cubic InP (F-43m), undissociated 60° dislocation, Burgers vector 1/2⟨110⟩, line along ⟨110⟩, glide plane (111), core structure: glide set, with a 5/7 ring and a single period, dipole array with cores 20 Å apart by dielectric-dependent r2SCAN hybrid on r2SCAN geometries (remark: the same calculation in HSE06 missed its lab check) => highest occupied level relative to the bulk VBM, over both cores (bulk band gap 1.5 eV) 0.24 eV, E_LUMO − E_VBM(bulk), lowest over both cores (bulk E_g = 1.5 eV) 1.33 eV
gaseous HfCl2(OH)⁻, singlet, anion of: dichloro(hydroxo)hafnium by ωB97X-D3(BJ) => q_Hirshfeld(Hf) 0.01 e, Hirshfeld charge on each Cl atom -0.35 e, Hirshfeld charge on the hydroxyl group -0.31 e
triclinic ordered GeSe0.75S0.25 (P-1), As(i) center, ordered phase of the alloy by DD-RSH-CAM (remark: a lower state may be missing; a further charge may be stable; this method missed its lab check) => lowest stable net charge -1 e
Ba-substituted BaTiO3 perovskite (1 Ba replacing Ti, 1 O vacancy, 8-f.u. cell), minimum-energy configuration among those sampled, fully optimized, Cm symmetry, a ≤ b ≤ c in pseudocubic notation by PBEsol on r2SCAN+rVV10 geometries (remark: this method missed its lab check) => ε_∞ along a 4.91, ε_∞ along b 4.91, cc component of the high-frequency dielectric tensor ε_∞ 4.60
gas-phase reaction Hf(tBu)(OMe)3 → Hf(OMe)3 + tBu by a collision-limit estimate on r2SCAN-D4//PBE0-D3(BJ) (remark: not checked against measurements) => log10 of the upper limit to the high-pressure-limit rate constant (s⁻¹) at 200 °C -5.1, log10 of the upper limit to the high-pressure-limit rate constant (s⁻¹) at 300 °C -0.4, log10 of the upper limit to the high-pressure-limit rate constant (s⁻¹) at 400 °C 2.9
one Al atom on free-standing pristine graphene, at 6% biaxial tension by RPBE on r2SCAN+rVV10 geometries (remark: not checked against measurements) => barrier to cross the sheet from its landing position 6.39 eV
MoOCl4* → MoCl4* + O* on Mo(321) precovered with 10.8 O/nm², surface cell area 1.11 nm² by harmonic transition-state theory on r2SCAN+rVV10//rev-vdW-DF2 (remark: the same calculation in rev-vdW-DF2 missed its lab check on clean surfaces' barriers; the layer rearranges into a higher form than its reference, and a lower one may exist; the barrier may be far too high, as the top wasn't joined to the reactant; no saddle, as the path falls straight to the products; may be too fast, as any rise to the separated fragments isn't counted) => log10 of the reactive sticking probability at 300 °C, assuming no blocking by the layer 0.0
4H-SiC (P63mc), interstitial C, 4H polytype, charge +1, spin 1/2, about C1 symmetry, nucleus: C with 4 Si at 1.84 to 1.90 Å, 2.79 Å from the atom with the most spin by r2SCAN on HSE06 geometries (remark: in a test radical the isotropic part was over 25% off the all-electron value) => isotropic ¹³C hyperfine coupling constant 26.7 MHz, axial component b of the carbon-13 hyperfine tensor (A∥ = a + 2b) 4.44 MHz
Al(NMe2)3 adsorbed on bare W(110), intact molecule, surface coverage 0.88 nm^-2 by vdW-DF2 => shortest adsorbate–surface Al–W distance 2.75 Å
clean (0001) surface of ruthenium, band of the symmetric B-Cl stretch of Cl bonded to B and Ru (mixed with the motion of the slab's own bonds; skeletal bend at Ru bonded to B, Cl and 9 Ru; one mode per cell) at the reacting site after the step BCl3 → BCl2* + Cl*, cell area 1.0 nm² by rev-vdW-DF2 (remark: such values missed their lab check in r2SCAN+rVV10; the product may have lower forms) => harm. freq. 299 cm-1
pyrite-type AuSb2, after r2SCAN structural relaxation by r2SCAN + Boltzmann transport with a constant mean free path (remark: not checked against measurements) => transverse orbital magnetoresistance ratio averaged over three axes for field times mean free path of 100 T nm 1.8 %, transverse orbital magnetoresistance ratio averaged over three axes for field times mean free path of 1000 T nm 41 %, orbital LMR at B × MFP = 100 T nm (mean of three axes) 1.0 %, orbital LMR at B × MFP = 1000 T nm (mean of three axes) 23 %
conversion of H3PO4 and SiH(SiH3)3 to P(O)(OH)2(OSiH(SiH3)2) and SiH4 in aqueous medium, undissociated species, c = 1 mol/L, pure H2O as implicit solvent only by ωB97M-V/SMD//B3LYP-D4 (remark: checked against only a few measurements) => change in Gibbs energy on reaction at 25 °C -58.4 kJ/mol, ΔE_rxn (electronic) -62.7 kJ/mol
single N-for-O substitution in amorphous-phase InGaZnO4, site: O, original bonds: O–Ga 1.84 Å, O–Ga 1.88 Å, O–Zn 2.03 Å by DFT-r2SCAN (remark: a learned potential made the glass; not checked against measurements, and a related check on crystals missed; a single hole may be bound too weakly; one site in one model) => effective U parameter (correlation energy) 0.18 eV
F2 adsorption on chlorinated monoclinic HfO2(-111) bearing 2.3 μ1-Cl and 6.9 μ2-Cl per nm², intact molecule, surface coverage 0.76 nm^-2 by r2SCAN+rVV10 (remark: at best metastable, as a reacted form is lower in r2SCAN+rVV10) => deformation energy of the surface 0.07 eV, adsorbate distortion energy 0.30 eV, interaction energy of the strained adsorbate and surface in the distortion/interaction analysis -0.64 eV, nonlocal correlation contribution to the adsorption energy (dispersion) -0.12 eV, change in zero-point vibrational energy on adsorption 0.01 eV, top harmonic vibrational wavenumber of the adsorbate 576 cm-1
(314) twin interface in C11b-type MoSi2 by RPBE (remark: not checked against measurements) => work of separation 2.44 J m-2
V_O defect in the interface region of a-HfO2 on a-InGaZn4O7, 6.6 Å into the amorphous InGaZn4O7 from interface 2, total charge 0, reaction: the O vacancy + H2 → 2 H on its cations by HISS + transition-state theory with a kT/h prefactor (remark: one path at one site in one model; not checked against measurements) => common logarithm of the forward rate coefficient in s⁻¹, with zero-point correction, at 125 °C 3.4, common logarithm of the forward rate coefficient in s⁻¹, with zero-point correction, at 400 °C 7.5, log10 of the ZPE-corrected reverse rate constant in s⁻¹ at 125 °C -6.8, log10 of the ZPE-corrected reverse rate constant in s⁻¹ at 400 °C 1.5
vacancy-compensated Ca-doped Pca2₁ HfO2, Ca on 3.12% of cation sites and vacancies on 1.56% of O sites, biaxially strained (-3%) (001) film, one Hf31CaO63 special quasi-random supercell, monodomain state, direction 1 the long axis and direction 3 the polar axis, with P measured from fluorite by r2SCAN+rVV10 => clamped-ion elastic stiffness constant c33 471 GPa
YPt2Si2 (P4/nmm), r2SCAN structure by r2SCAN+SOC + Boltzmann transport with a constant relaxation time (remark: the same calculation in r2SCAN missed its lab check on Hall coefficients for a constant mean free path) => weak-field ordinary Hall coefficient at 295 K with the magnetic field along the a axis 1.32 ×10⁻¹⁰ m³/C, ordinary Hall resistivity per unit field ρ_H/B at 295 K for weak B along c (negative for electron-like conduction) 0.131 ×10⁻¹⁰ m³/C, 295 K ordinary Hall coeff. (low field, avg. over directions, − for electrons, + for holes) 0.921 ×10⁻¹⁰ m³/C
a-In-Ga-O (cation ratio In:Ga = 1:1), O atom (bonded to 2 In and 1 Ga; 3.13 Å from the defect) at an O vacancy holding one H (charge +1; as H on metal; the missing O was bonded to 3 In and 1 Ga; nearest metals Ga at 1.9 Å, In at 2.2 Å, In at 2.5 Å, In at 2.8 Å and In at 3.2 Å) by LAK on r2SCAN geometries (remark: such values missed their lab check; a learned potential made the glass) => C_Q(¹⁷O) 5.35 MHz
gaseous AsH2(NCO), name: (isocyanato)arsine by ωB97M-V without VV10//ωB97X-D3(BJ) (remark: not checked against measurements) => α_iso (static, electronic) 8.02 Å³
Hf0.5Zr0.5O2 in the monoclinic P21/c phase with cation-site fractions of 12.5% Gd and 6.25% Ge and a compensating O-site vacancy fraction of 3.12%, fully relaxed, single Hf13Zr13Gd4Ge2O62 SQS by r2SCAN+rVV10 (remark: the cell is held, and may deform if free) => effective polar phonon frequency 330 cm-1
a-SiCN:H with 39 at.% H (modeled as Si36N22C28H54), reaction Si-CH3 + HCl → Si-Cl + CH4 of one molecule with one Si-CH3 bond, at one 1.87 Å bond picked for a low transition state and for a low product, with the attacked Si bonded to 2 N and 2 C, and the leaving C to 3 H and 1 Si at angles of 110°, 111° and 113° to the bond by transition-state theory on r2SCAN+rVV10 (remark: not checked against measurements; the glass is a bond-switching model; may be several orders of magnitude too high; the highest of 2 saddles; no tunnelling or back reaction) => log₁₀ of the elementary-step rate constant in s⁻¹ once the molecule has reached the bond, at 25 °C 1.5, log10 per-bond rate (s⁻¹, equilibrated with 1 bar of gas, 25 °C) -7.4
layered hexagonal phase of Al0.75Sc0.25N with a gadolinium cation fraction of 8.33%, constrained to stay flat, fully relaxed, single Al32Sc12Gd4N48 SQS by HSE06 on r2SCAN+rVV10 geometries (remark: not checked against measurements; 4f levels left out) => valence band offset relative to the wurtzite phase (anion-aligned) 1.15 eV, CBM relative to wurtzite CBM (aligned at the anions) -0.58 eV
2H-WS2 (P63/mmc) with Nb on 3.12% of the W sites (5.7×10²⁰ cm⁻³), bulk layered crystal, periodic array of neutral dopants, at the undoped r2SCAN+rVV10 lattice, no spin-orbit coupling by TASK on r2SCAN+rVV10 geometries (remark: the same calculation in HSE06 missed its lab check) => theoretical ΔE_g on doping (host-like band edges) -0.045 eV